Relaxed structures from a DFT study of Fe on Ga's site at the threading edge (a-type) dislocation in GaN (P63mc)

They can include metastable forms and reference structures, such as a clean host or a free molecule. Learned potentials proposed many of the starting structures, and made any amorphous part.

The defect in the dipole's cell (FeGa339N340, net moment 5 μB), relaxed in r2SCAN:
680
Lattice="27.1075 0 -0.0001 1.6682 27.6389 -0.0003 0 0 10.3674" pbc="T T T"
Ga 19.48 0.192 0.002
Ga 22.84 0.232 0.001
Ga 16.118 0.286 0.002
Ga 26.237 0.38 0
Ga 12.717 0.482 0.001
Ga 2.539 0.554 0
Ga 5.941 0.694 0
Ga 9.313 0.668 0.001
Ga 17.839 2.937 -0.001
Ga 7.633 3.457 -0.001
Ga 10.703 17.378 -0.001
Ga 15.435 19.962 0
Ga 12.338 20.103 0
Ga 9.194 20.175 -0.001
Fe 21.131 22.293 0.019
Ga 17.553 22.56 0
Ga 19.434 25.133 0.009
Ga 22.847 25.108 0.008
Ga 16.008 25.344 0.003
Ga 26.279 25.281 0.002
Ga 2.575 25.458 0
Ga 12.621 25.533 0
Ga 5.945 25.589 -0.001
Ga 9.281 25.619 0
Ga 21.164 19.203 0.123
N 18.025 8.426 1.946
N 21.158 8.381 1.946
N 24.296 8.431 1.945
N 14.93 8.562 1.946
N 27.403 8.573 1.944
N 3.317 8.797 1.935
N 11.912 8.777 1.938
N 6.134 9.195 1.886
N 9.095 9.175 1.889
N 19.626 11.175 1.937
N 22.693 11.174 1.937
N 16.586 11.307 1.939
N 25.739 11.304 1.937
N 1.625 11.535 1.936
N 13.597 11.529 1.938
N 4.56 11.829 1.921
N 10.666 11.817 1.923
N 7.617 11.942 1.917
N 21.158 13.921 1.925
N 18.144 14.034 1.93
N 24.177 14.022 1.928
N 15.175 14.287 1.938
N 27.149 14.28 1.936
N 3.021 14.524 1.933
N 12.201 14.522 1.934
N 6.071 14.66 1.931
N 9.158 14.659 1.932
N 19.675 16.719 1.913
N 22.645 16.7 1.91
N 16.75 17.038 1.936
N 25.57 17.018 1.933
N 1.457 17.244 1.938
N 13.759 17.255 1.939
N 4.514 17.385 1.939
N 7.613 17.434 1.939
N 10.709 17.39 1.94
N 21.167 19.488 1.92
N 23.905 19.749 1.925
N 18.414 19.775 1.928
N 26.895 19.949 1.937
N 15.419 19.976 1.94
N 2.884 20.088 1.943
N 12.332 20.108 1.945
N 6.032 20.167 1.946
N 9.192 20.174 1.946
N 19.481 0.169 1.969
N 22.837 0.203 1.968
N 16.122 0.258 1.969
N 26.235 0.345 1.964
N 2.537 0.519 1.965
N 12.721 0.45 1.968
N 9.315 0.645 1.971
N 5.941 0.671 1.971
N 17.84 2.917 1.963
N 21.153 2.889 1.962
N 24.483 2.948 1.961
N 14.498 3.034 1.965
N 0.75 3.084 1.962
N 11.096 3.234 1.969
N 4.168 3.272 1.967
N 7.634 3.445 1.982
N 19.527 5.625 1.956
N 22.787 5.631 1.956
N 16.264 5.697 1.958
N 26.068 5.716 1.957
N 12.962 5.848 1.963
N 2.286 5.877 1.961
N 5.703 6.15 1.972
N 9.559 6.121 1.974
N 21.125 22.328 1.975
N 17.552 22.542 1.966
N 24.734 22.504 1.964
N 14.183 22.748 1.959
N 28.122 22.699 1.956
N 4.33 22.834 1.955
N 7.613 22.893 1.956
N 10.888 22.865 1.957
N 19.436 25.111 1.979
N 22.845 25.084 1.978
N 26.278 25.248 1.966
N 16.011 25.315 1.968
N 2.574 25.426 1.961
N 12.623 25.509 1.965
N 5.943 25.564 1.962
N 9.28 25.597 1.964
Ga 19.49 2.021 2.593
Ga 16.147 2.108 2.593
Ga 22.827 2.051 2.592
Ga 26.198 2.182 2.593
Ga 12.76 2.297 2.595
Ga 2.495 2.359 2.595
Ga 5.926 2.531 2.598
Ga 9.334 2.506 2.598
Ga 21.157 4.731 2.591
Ga 17.879 4.76 2.591
Ga 24.445 4.788 2.59
Ga 0.661 4.919 2.591
Ga 14.578 4.875 2.591
Ga 4.055 5.11 2.595
Ga 11.203 5.076 2.596
Ga 7.643 5.312 2.635
Ga 16.43 7.536 2.592
Ga 19.577 7.464 2.591
Ga 22.742 7.471 2.591
Ga 25.898 7.553 2.591
Ga 1.9 7.699 2.592
Ga 13.331 7.676 2.593
Ga 4.911 7.911 2.591
Ga 10.319 7.889 2.593
Ga 21.159 10.213 2.59
Ga 18.068 10.261 2.591
Ga 24.253 10.264 2.59
Ga 15.021 10.404 2.591
Ga 27.309 10.411 2.59
Ga 3.196 10.637 2.586
Ga 12.03 10.622 2.587
Ga 6.113 10.983 2.585
Ga 9.114 10.969 2.586
Ga 19.623 12.997 2.587
Ga 22.694 12.995 2.586
Ga 16.589 13.14 2.588
Ga 25.735 13.135 2.587
Ga 1.608 13.378 2.585
Ga 13.613 13.375 2.586
Ga 4.58 13.64 2.588
Ga 10.645 13.632 2.588
Ga 7.614 13.742 2.587
Ga 21.155 15.724 2.58
Ga 24.192 15.838 2.581
Ga 18.127 15.853 2.582
Ga 15.185 16.132 2.586
Ga 27.138 16.122 2.585
Ga 3.024 16.351 2.588
Ga 12.197 16.352 2.589
Ga 6.075 16.479 2.589
Ga 9.151 16.478 2.589
Ga 19.71 18.527 2.566
Ga 22.61 18.503 2.563
Ga 16.848 18.883 2.587
Ga 25.469 18.859 2.586
Ga 1.376 19.078 2.588
Ga 13.836 19.091 2.589
Ga 4.477 19.214 2.588
Ga 10.745 19.22 2.589
Ga 7.613 19.262 2.589
Ga 19.192 21.496 2.57
Ga 23.094 21.457 2.571
Ga 26.501 21.749 2.579
Ga 15.795 21.782 2.581
Ga 2.711 21.911 2.584
Ga 12.499 21.934 2.586
Ga 5.986 21.997 2.587
Ga 9.241 22.005 2.587
Ga 21.136 24.187 2.587
Ga 24.606 24.333 2.589
Ga 17.673 24.375 2.589
Ga 28.024 24.525 2.589
Ga 14.271 24.582 2.589
Ga 4.288 24.667 2.589
Ga 7.617 24.73 2.59
Ga 10.93 24.702 2.59
Ga 22.831 26.946 2.593
Ga 19.456 26.973 2.593
Ga 26.234 27.087 2.592
Ga 16.051 27.16 2.593
Ga 2.536 27.26 2.592
Ga 5.933 27.408 2.592
Ga 9.29 27.446 2.593
Ga 12.65 27.355 2.593
Ga 7.609 8.457 2.716
N 21.158 4.746 4.548
N 17.882 4.775 4.55
N 24.443 4.806 4.548
N 0.655 4.941 4.549
N 16.438 7.531 4.538
N 19.579 7.465 4.539
N 22.74 7.472 4.538
N 25.89 7.551 4.536
N 1.881 7.688 4.53
N 13.35 7.663 4.533
N 4.874 7.884 4.52
N 10.353 7.861 4.523
N 7.606 8.16 4.509
N 18.063 10.249 4.532
N 21.159 10.205 4.532
N 24.258 10.254 4.531
N 15.013 10.384 4.532
N 27.316 10.394 4.53
N 3.205 10.618 4.526
N 12.02 10.6 4.528
N 6.128 10.941 4.503
N 9.098 10.924 4.505
N 19.615 12.98 4.524
N 22.7 12.979 4.523
N 16.572 13.117 4.526
N 25.752 13.114 4.525
N 1.624 13.356 4.528
N 13.597 13.351 4.53
N 4.595 13.617 4.52
N 10.629 13.607 4.522
N 7.614 13.72 4.517
N 21.155 15.699 4.509
N 18.106 15.823 4.514
N 24.212 15.809 4.512
N 15.175 16.109 4.53
N 27.148 16.101 4.527
N 3.034 16.333 4.529
N 12.186 16.332 4.53
N 6.079 16.465 4.528
N 9.146 16.464 4.529
N 22.639 18.445 4.476
N 19.677 18.467 4.479
N 25.457 18.839 4.525
N 16.858 18.862 4.529
N 1.371 19.065 4.535
N 13.841 19.076 4.537
N 4.476 19.208 4.537
N 10.746 19.213 4.538
N 7.614 19.258 4.537
N 2.706 21.922 4.548
N 12.505 21.942 4.549
N 5.985 22.007 4.547
N 9.243 22.014 4.547
N 19.49 2.042 4.557
N 16.146 2.132 4.558
N 22.829 2.075 4.555
N 26.199 2.214 4.554
N 12.757 2.326 4.56
N 2.495 2.392 4.558
N 9.331 2.53 4.569
N 5.928 2.555 4.568
N 14.583 4.893 4.552
N 4.05 5.136 4.559
N 11.207 5.1 4.561
N 7.639 5.324 4.593
N 19.207 21.521 4.56
N 23.075 21.49 4.558
N 15.805 21.791 4.554
N 26.49 21.761 4.552
N 21.136 24.194 4.573
N 17.672 24.406 4.561
N 24.605 24.367 4.559
N 14.271 24.607 4.556
N 28.023 24.555 4.553
N 4.289 24.692 4.552
N 10.931 24.722 4.554
N 7.618 24.75 4.553
N 19.455 26.995 4.564
N 22.83 26.968 4.564
N 26.236 27.121 4.557
N 16.048 27.191 4.56
N 2.538 27.295 4.556
N 5.936 27.436 4.558
N 12.647 27.383 4.56
N 9.29 27.469 4.559
Ga 19.481 0.193 5.186
Ga 22.839 0.232 5.185
Ga 16.119 0.285 5.186
Ga 26.237 0.38 5.184
Ga 12.717 0.482 5.185
Ga 2.539 0.553 5.184
Ga 5.941 0.694 5.184
Ga 9.314 0.667 5.184
Ga 17.839 2.937 5.183
Ga 21.154 2.909 5.182
Ga 24.485 2.973 5.181
Ga 0.75 3.115 5.181
Ga 14.497 3.059 5.182
Ga 4.168 3.307 5.181
Ga 11.094 3.266 5.182
Ga 7.633 3.457 5.183
Ga 19.529 5.634 5.18
Ga 22.786 5.642 5.179
Ga 16.269 5.705 5.178
Ga 26.064 5.728 5.177
Ga 2.279 5.889 5.172
Ga 12.968 5.857 5.174
Ga 9.556 6.145 5.17
Ga 5.705 6.179 5.169
Ga 18.026 8.419 5.181
Ga 21.158 8.377 5.181
Ga 24.296 8.425 5.18
Ga 14.933 8.547 5.182
Ga 27.399 8.559 5.18
Ga 3.309 8.776 5.178
Ga 11.92 8.754 5.18
Ga 6.164 9.139 5.157
Ga 9.062 9.117 5.159
Ga 19.621 11.161 5.181
Ga 22.697 11.16 5.181
Ga 16.575 11.287 5.181
Ga 25.749 11.286 5.18
Ga 1.636 11.513 5.177
Ga 13.586 11.505 5.178
Ga 4.58 11.802 5.174
Ga 10.646 11.788 5.175
Ga 7.617 11.917 5.172
Ga 21.158 13.899 5.179
Ga 18.128 14.008 5.18
Ga 24.193 13.998 5.179
Ga 15.158 14.263 5.178
Ga 27.166 14.258 5.177
Ga 3.037 14.503 5.179
Ga 12.183 14.499 5.18
Ga 6.078 14.645 5.178
Ga 9.15 14.643 5.179
Ga 19.658 16.672 5.178
Ga 22.66 16.656 5.177
Ga 16.741 17.017 5.178
Ga 25.577 16.999 5.176
Ga 1.464 17.226 5.181
Ga 13.751 17.235 5.182
Ga 4.519 17.374 5.182
Ga 7.613 17.426 5.182
Ga 10.704 17.378 5.183
Ga 23.864 19.727 5.181
Ga 18.452 19.751 5.183
Ga 26.874 19.939 5.182
Ga 15.439 19.963 5.184
Ga 2.875 20.086 5.182
Ga 12.34 20.103 5.184
Ga 6.03 20.168 5.182
Ga 9.194 20.175 5.183
Ga 21.125 22.328 5.227
Ga 24.721 22.529 5.185
Ga 17.562 22.565 5.186
Ga 28.114 22.721 5.181
Ga 14.19 22.765 5.182
Ga 4.328 22.852 5.181
Ga 7.614 22.908 5.182
Ga 10.891 22.879 5.182
Ga 19.435 25.133 5.191
Ga 22.846 25.108 5.19
Ga 16.008 25.344 5.187
Ga 26.279 25.281 5.186
Ga 2.575 25.458 5.184
Ga 12.622 25.533 5.184
Ga 5.945 25.589 5.183
Ga 9.281 25.618 5.183
Ga 21.164 19.183 5.307
N 26.234 0.345 7.148
N 2.537 0.519 7.149
N 17.84 2.917 7.147
N 21.153 2.889 7.145
N 24.483 2.947 7.145
N 14.498 3.033 7.148
N 0.75 3.084 7.146
N 19.527 5.625 7.14
N 22.787 5.631 7.139
N 16.264 5.697 7.142
N 26.068 5.716 7.14
N 12.962 5.848 7.147
N 2.286 5.877 7.144
N 18.025 8.426 7.13
N 21.158 8.381 7.13
N 24.296 8.43 7.129
N 14.93 8.562 7.129
N 27.403 8.573 7.127
N 3.317 8.797 7.118
N 11.912 8.777 7.122
N 6.134 9.195 7.07
N 9.095 9.175 7.073
N 19.626 11.175 7.121
N 22.693 11.174 7.12
N 16.586 11.307 7.123
N 25.739 11.304 7.121
N 1.625 11.535 7.12
N 13.597 11.529 7.122
N 4.56 11.829 7.104
N 10.666 11.817 7.107
N 7.617 11.942 7.101
N 21.158 13.92 7.109
N 18.143 14.033 7.114
N 24.178 14.021 7.112
N 15.175 14.287 7.121
N 27.149 14.28 7.119
N 3.021 14.524 7.117
N 12.201 14.522 7.118
N 6.071 14.66 7.115
N 9.158 14.659 7.115
N 19.674 16.717 7.097
N 22.645 16.699 7.095
N 16.75 17.038 7.119
N 25.569 17.018 7.116
N 1.457 17.244 7.121
N 13.759 17.255 7.123
N 4.514 17.385 7.123
N 7.613 17.434 7.123
N 10.709 17.39 7.124
N 21.167 19.477 7.098
N 18.416 19.777 7.113
N 23.902 19.752 7.109
N 26.895 19.949 7.121
N 15.419 19.976 7.124
N 2.883 20.088 7.127
N 12.332 20.108 7.129
N 6.032 20.167 7.129
N 9.192 20.174 7.13
N 24.729 22.504 7.148
N 14.184 22.748 7.142
N 28.121 22.698 7.14
N 4.33 22.834 7.139
N 7.613 22.893 7.139
N 10.888 22.865 7.14
N 26.278 25.248 7.15
N 2.574 25.426 7.145
N 12.623 25.509 7.148
N 5.943 25.564 7.146
N 9.28 25.597 7.148
N 19.481 0.169 7.153
N 22.836 0.203 7.151
N 16.123 0.257 7.153
N 12.721 0.45 7.152
N 9.315 0.645 7.155
N 5.941 0.671 7.154
N 11.096 3.234 7.153
N 4.168 3.272 7.151
N 7.634 3.445 7.166
N 5.703 6.15 7.156
N 9.559 6.121 7.158
N 21.131 22.314 7.19
N 17.557 22.541 7.15
N 19.438 25.109 7.162
N 22.845 25.083 7.161
N 16.011 25.315 7.152
Ga 22.609 18.502 7.749
Ga 19.49 2.02 7.777
Ga 16.147 2.107 7.777
Ga 22.827 2.051 7.776
Ga 26.198 2.182 7.776
Ga 12.76 2.296 7.779
Ga 2.495 2.359 7.778
Ga 5.926 2.531 7.781
Ga 9.335 2.506 7.782
Ga 21.157 4.731 7.775
Ga 17.879 4.76 7.775
Ga 24.445 4.788 7.774
Ga 0.661 4.919 7.774
Ga 14.578 4.875 7.775
Ga 4.055 5.11 7.779
Ga 11.203 5.075 7.78
Ga 7.643 5.312 7.818
Ga 16.43 7.536 7.776
Ga 19.577 7.464 7.775
Ga 22.742 7.47 7.775
Ga 25.898 7.553 7.775
Ga 1.901 7.699 7.775
Ga 13.331 7.676 7.777
Ga 4.911 7.911 7.775
Ga 10.319 7.889 7.777
Ga 21.159 10.213 7.774
Ga 18.068 10.261 7.775
Ga 24.253 10.264 7.774
Ga 15.02 10.403 7.774
Ga 27.309 10.411 7.773
Ga 3.196 10.637 7.769
Ga 12.03 10.622 7.771
Ga 6.113 10.983 7.769
Ga 9.114 10.969 7.77
Ga 19.622 12.997 7.771
Ga 22.694 12.995 7.77
Ga 16.589 13.14 7.771
Ga 25.735 13.135 7.77
Ga 1.608 13.378 7.769
Ga 13.613 13.375 7.77
Ga 4.58 13.64 7.771
Ga 10.645 13.632 7.772
Ga 7.614 13.742 7.771
Ga 21.155 15.724 7.764
Ga 24.193 15.837 7.765
Ga 18.127 15.852 7.766
Ga 15.185 16.132 7.77
Ga 27.138 16.123 7.768
Ga 3.023 16.351 7.772
Ga 12.197 16.352 7.773
Ga 6.075 16.479 7.772
Ga 9.151 16.478 7.773
Ga 19.71 18.525 7.752
Ga 16.849 18.883 7.77
Ga 25.468 18.859 7.768
Ga 1.376 19.078 7.771
Ga 13.836 19.091 7.773
Ga 4.477 19.214 7.772
Ga 10.745 19.22 7.773
Ga 7.613 19.262 7.772
Ga 19.198 21.495 7.768
Ga 23.085 21.459 7.767
Ga 26.499 21.749 7.763
Ga 15.796 21.782 7.765
Ga 2.711 21.911 7.768
Ga 12.499 21.934 7.769
Ga 5.986 21.997 7.77
Ga 9.241 22.005 7.771
Ga 21.137 24.182 7.78
Ga 24.606 24.333 7.773
Ga 17.673 24.375 7.774
Ga 28.024 24.525 7.772
Ga 14.271 24.581 7.773
Ga 4.288 24.667 7.773
Ga 7.617 24.73 7.773
Ga 10.931 24.702 7.774
Ga 22.83 26.944 7.777
Ga 19.456 26.972 7.778
Ga 26.234 27.086 7.776
Ga 16.052 27.159 7.777
Ga 2.536 27.26 7.776
Ga 5.933 27.408 7.776
Ga 9.29 27.446 7.776
Ga 12.65 27.355 7.776
Ga 7.609 8.457 7.9
N 19.49 2.041 9.741
N 16.146 2.132 9.741
N 22.829 2.076 9.739
N 26.199 2.214 9.737
N 12.757 2.326 9.744
N 2.496 2.392 9.742
N 21.158 4.746 9.732
N 17.882 4.775 9.733
N 24.443 4.806 9.732
N 0.655 4.941 9.733
N 14.583 4.893 9.735
N 4.05 5.136 9.742
N 11.207 5.1 9.744
N 16.438 7.531 9.721
N 19.579 7.465 9.722
N 22.74 7.472 9.722
N 25.89 7.551 9.719
N 1.881 7.688 9.714
N 13.35 7.663 9.717
N 4.874 7.884 9.704
N 10.353 7.861 9.707
N 7.606 8.16 9.693
N 18.063 10.249 9.716
N 21.159 10.205 9.715
N 24.258 10.254 9.715
N 15.013 10.384 9.716
N 27.316 10.394 9.714
N 3.205 10.618 9.71
N 12.02 10.599 9.712
N 6.128 10.941 9.686
N 9.098 10.924 9.689
N 19.615 12.981 9.707
N 22.7 12.98 9.707
N 16.572 13.117 9.71
N 25.751 13.114 9.709
N 1.624 13.356 9.712
N 13.596 13.35 9.713
N 4.595 13.617 9.704
N 10.629 13.606 9.706
N 7.614 13.72 9.701
N 21.154 15.7 9.692
N 18.107 15.824 9.698
N 24.211 15.81 9.696
N 15.173 16.107 9.713
N 27.15 16.099 9.711
N 3.035 16.333 9.713
N 12.185 16.332 9.714
N 6.079 16.465 9.712
N 9.146 16.464 9.712
N 19.678 18.472 9.667
N 22.637 18.45 9.663
N 25.465 18.834 9.707
N 16.85 18.856 9.711
N 1.374 19.064 9.718
N 13.837 19.075 9.72
N 4.477 19.208 9.72
N 10.745 19.212 9.721
N 7.614 19.258 9.721
N 15.795 21.79 9.737
N 26.499 21.761 9.735
N 2.709 21.922 9.731
N 12.502 21.942 9.733
N 5.986 22.007 9.73
N 9.242 22.014 9.731
N 17.671 24.405 9.745
N 24.606 24.366 9.744
N 14.27 24.607 9.74
N 28.024 24.556 9.737
N 4.289 24.692 9.736
N 10.93 24.722 9.737
N 7.618 24.75 9.736
N 19.452 26.997 9.748
N 22.833 26.97 9.748
N 26.236 27.121 9.741
N 16.047 27.191 9.744
N 2.538 27.296 9.739
N 5.936 27.436 9.742
N 12.646 27.383 9.744
N 9.29 27.469 9.743
N 9.331 2.53 9.752
N 5.928 2.555 9.752
N 7.639 5.324 9.777
N 19.176 21.513 9.753
N 23.105 21.482 9.752
N 21.135 24.204 9.767
Ga 6.164 9.139 10.341
Ga 9.062 9.117 10.343
Ga 21.154 2.909 10.366
Ga 24.485 2.973 10.365
Ga 0.75 3.115 10.365
Ga 14.497 3.059 10.366
Ga 4.168 3.307 10.365
Ga 11.094 3.266 10.365
Ga 19.529 5.634 10.364
Ga 22.786 5.642 10.363
Ga 16.269 5.705 10.362
Ga 26.064 5.728 10.36
Ga 2.279 5.889 10.355
Ga 12.968 5.857 10.357
Ga 9.556 6.145 10.354
Ga 5.705 6.179 10.353
Ga 18.026 8.419 10.365
Ga 21.158 8.377 10.364
Ga 24.296 8.425 10.364
Ga 14.933 8.547 10.365
Ga 27.399 8.559 10.364
Ga 3.309 8.776 10.362
Ga 11.92 8.754 10.364
Ga 19.621 11.162 10.365
Ga 22.697 11.161 10.364
Ga 16.575 11.287 10.365
Ga 25.749 11.287 10.364
Ga 1.636 11.513 10.361
Ga 13.586 11.505 10.362
Ga 4.58 11.801 10.357
Ga 10.646 11.788 10.358
Ga 7.617 11.917 10.356
Ga 21.158 13.9 10.363
Ga 18.128 14.009 10.364
Ga 24.192 13.999 10.363
Ga 15.158 14.262 10.362
Ga 27.166 14.257 10.36
Ga 3.038 14.502 10.362
Ga 12.183 14.499 10.363
Ga 6.078 14.645 10.362
Ga 9.15 14.643 10.363
Ga 19.66 16.677 10.361
Ga 22.658 16.661 10.359
Ga 16.739 17.015 10.362
Ga 25.579 16.997 10.36
Ga 1.465 17.225 10.365
Ga 13.75 17.234 10.366
Ga 4.519 17.374 10.365
Ga 7.613 17.426 10.365
Ga 18.439 19.749 10.364
Ga 23.876 19.725 10.361
Ga 26.878 19.938 10.365
Ga 2.877 20.086 10.366
Ga 6.03 20.168 10.366
Ga 24.731 22.524 10.366
Ga 28.118 22.72 10.365
Ga 14.186 22.765 10.366
Ga 4.329 22.852 10.365
Ga 7.614 22.908 10.366
Ga 10.89 22.879 10.366
